Simulation summary

Sc-doped polar orthorhombic (Pca2_1) Hf₀.₅Zr₀.₅O₂ with Sc on 6.25% of cation sites, compensating vacancies on 1.56% and uncompensated vacancies on 3.12% of the O sites, stress-free, one SQS (Hf₁₅Zr₁₅Sc₂O₆₁), homogeneous switching, polar layers become spacers and spacers become polar | r2SCAN+rVV10 (remark: not checked against measurements) | energy of the reversed state relative to the start, with the dopants left in place 22.6 meV per formula unit | spontaneous polarization (half the charge switched along c) 52.8 μC/cm²
gas-phase dissociative ionization e⁻ + MoCl(OEt) → Mo(OEt) + Cl⁺ + 2 e⁻ | PBE0-D3(BJ)//ωB97X-D3(BJ) (remark: not checked against measurements) | thermochemical threshold energy at 0 K 17.27 eV
zinc indium gallium oxide ZnInGaO₄ in No. 160, Zn-site As, ordered host, defect charge +3, carrier scattering of phonons omitted, direction-averaged | HSE06 (partly with r2SCAN force constants) + T-matrix and Boltzmann transport (remark: the same calculation in r2SCAN missed its lab check on dopants that give free carriers; the defect's scattering is probably a little low; the real, disordered material conducts heat much less well) | threshold defect concentration (lowering the lattice thermal conductivity at 300 K by 10%) 1.5e+19 cm⁻³ | threshold defect concentration (lowering the lattice thermal conductivity at 300 K by 50%) 3.2e+20 cm⁻³
a-Si₃N₄ with 4.3 NH₂/nm² and 4.3 NH/nm², reaction N-H* + Mo(NtBu)2(NMe2)2 → N-Mo(NtBu)(NHtBu)(NMe2)2* (Mo(NtBu)2(NMe2)2 = bis(tert-butylimido)bis(dimethylamido)molybdenum), cell footprint 2.33 nm², gas pressure set to 10 Pa | transition-state theory on HSE06-D3(BJ)//r2SCAN+rVV10 (remark: r2SCAN+rVV10 missed its lab check on sticking probabilities; a lower path may exist; its edge-sharing tetrahedra may be unusually reactive; one patch of a glass that a learned potential made; the product can fall back, so it assumes a further step that takes 1 s; the slab has a lower form; with estimated vibrations) | log10 of the net rate per site in s⁻¹, ignoring competing reactions (150 °C) -10.1 | log10 of the net rate per site in s⁻¹, ignoring competing reactions (250 °C) -11.5 | log10 of the net rate per site in s⁻¹, ignoring competing reactions (350 °C) -12.6 | log10 of the net rate per site in s⁻¹, ignoring competing reactions (450 °C) -13.3
amorphous indium gallium zinc oxide with an atomic ratio of In:Ga:Zn = 3:1:2, In atom (bonded to 5 O; 3.75 Å from the defect) at an O vacancy (charge +2; the missing O was bonded to 1 In and 3 Zn; nearest metals Zn at 2.2 Å, In at 2.3 Å, Zn at 2.5 Å, Zn at 2.5 Å and Zn at 3.4 Å) | r²SCAN (remark: not checked against measurements; a learned potential made the glass; without the cell's charged background, about 0.2 eV higher per unit of positive charge; with the core hole its sign may differ) | initial-state In 1s binding-energy shift (relative to its element's mean in the defect-free film) 0.38 eV | initial-state In 1s binding-energy shift (relative to the same atom without the defect) 0.19 eV
aqueous-phase hydrolysis of the In-O linkage by H₃O⁺ in the In(OH)₂(H₂O)-OIn(OH)₂(H₂O) cluster representing In₂O₃, extra explicit H2O: 3, etchant: 1 mol/L, reaction type: hydrolysis | ωB97M-V/SMD//B3LYP-D4 (remark: this method missed its lab check; includes the metal's uptake of water; the metal may hold too few waters; forms with a further bridge, which can be much lower, were left out) | electronic energy of the reactant complex relative to the separated reactants -162.4 kJ/mol | electronic energy of the transition state relative to the separated reactants (In-O breaks) -110.7 kJ/mol | electronic energy of the product complex relative to the separated reactants -126.3 kJ/mol
the transition state of the gas-phase silylation TiF4 + SiH2Cl2 → Ti(SiHCl2)F3 + HF, singlet path | ωB97X-D3(BJ) | H-F distance (forming bond) 1.11 Å | H-F Mayer bond order (forming bond) 0.51
fluorine-assisted activation H₂* + F* → HF* + H* on Ir(111) precovered with 7.8 F per nm², 1.03 nm² surface supercell | harmonic transition-state theory on r2SCAN+rVV10//rev-vdW-DF2 (remark: the same calculation in rev-vdW-DF2 missed its lab check on clean surfaces' barriers; an adsorbed state may be short-lived; may be too fast, as any rise to the separated fragments isn't counted) | log10 of the forward rate constant in s⁻¹ (200 °C, per site at unit coverages) 11.2 | log10 of the forward rate constant in s⁻¹ (300 °C, per site at unit coverages) 11.4 | log10 of the forward rate constant in s⁻¹ (400 °C, per site at unit coverages) 11.5